Simulation summary

[DFT-HSE06] N dangling bond (backed by two Si) with added F near the interface of nitrided SiO2 on Si0.75Ge0.25(110) strained to Si, at a depth of 0.2 Å in the Si0.75Ge0.25 from interface 2 (remark: one site in one model; the defect moves or rebonds away from this site; the site was built around H, so may be tight; a lower structure may be missing; not checked against measurements): reaction energy ΔE of passivation by atom exchange with F2 molecules, for a Fermi level in the middle of the Si0.75Ge0.25 band gap (ΔE < 0 if exothermic) = -0.25 eV, ΔE_r of passivation by HF releasing 1/2 H2 (ΔE_r < 0 exothermic), E_F = midgap of Si0.75Ge0.25 = 2.66 eV
[DFT-r2SCAN] defect complex of N_O and F near the interface of amorphous HfO2 on amorphous In2O3, 0.6 angstroms inside the In2O3 (amorphous) from interface 1 (remark: one site in one model; includes a wider rearrangement of the stack; an unsure charge correction; the defect moves or rebonds away from this site; its depth differs with its charge; not checked against measurements): passivation reaction energy at the midgap Fermi level of amorphous In2O3, chemical potential set by F2 molecules (negative if exothermic) = -2.86 eV, energy change on passivation from HF, evolving 1/2 H2, with the Fermi level at midgap of amorphous In2O3 (exothermic < 0) = -0.04 eV
[HISS] interfacial N dangling bond backed by three Ga, with F added, in Si3N4 on the polar faces of GaN, d = 1.0 Å into GaN, interface 2: N-polar GaN(000-1)/Si3N4 (remark: one site in one model; the site was built around H, so may be tight; a lower structure may be missing; the passivant doesn't stay bonded at the defect; the defect moves or rebonds away from this site; its depth differs with its charge; not checked against measurements): reaction energy ΔE of passivation by atom exchange with F2 molecules, for a Fermi level in the middle of the GaN band gap (ΔE < 0 if exothermic) = -1.81 eV, ΔE_r of passivation by HF releasing 1/2 H2 (ΔE_r < 0 exothermic), E_F = midgap of GaN = 1.23 eV
[HISS] regular Ge-Ge bond with added 2 F near the interface of nitrided GeO2 on Ge(001), z = 1.1 Å into Ge, with z = 0 at interface 2 (remark: one site in one model; not checked against measurements): ΔE_rxn for passivation (ref. molecular F2, E_F at Ge midgap, neg. = exothermic) = -5.74 eV, passivation reaction energy (negative if exothermic) from 2 HF, releasing H2 (Fermi level at mid-gap of Ge) = 0.34 eV
[HISS] V_O + F near the Al2O3/GaN(0001) interface, 4.8 Å inside the a-Al2O3 layer, measured from interface 1 with the Ga-face (0001) of GaN (remark: one site in one model; a lower state of another sort isn't counted; a lower structure may be missing; not checked against measurements): reaction energy ΔE of passivation by atom exchange with F2 molecules, for a Fermi level in the middle of the GaN band gap (ΔE < 0 if exothermic) = -5.93 eV, ΔE_r of passivation by HF releasing 1/2 H2 (ΔE_r < 0 exothermic), E_F = midgap of GaN = -2.89 eV
[DFT-r2SCAN] oxygen vacancy with an added fluorine atom near the interface of monoclinic HfO2(001) deposited on amorphous SiO2, 0.5 Å inside the m-HfO2 layer, measured from interface 2 (remark: one site in one model; includes a wider rearrangement of the stack; not checked against measurements): passivation reaction energy (negative if exothermic) exchanging atoms with F2 molecules (Fermi level at mid-gap of monoclinic HfO2) = -5.55 eV, passivation reaction energy (negative if exothermic) from HF, releasing 1/2 H2 (Fermi level at mid-gap of monoclinic HfO2) = -2.73 eV
[DFT-r2SCAN] V_O–F complex near the interface of SiO2 with Si(001), model 3, 5.6 angstroms inside the SiO2 (amorphous) from interface 1 (remark: one site in one model; not checked against measurements): ΔE_rxn for passivation (ref. molecular F2, E_F at Si midgap, neg. = exothermic) = -4.07 eV, ΔE_pass (from HF, 1/2 H2 released, E_F at Si midgap, negative if exothermic) = -1.25 eV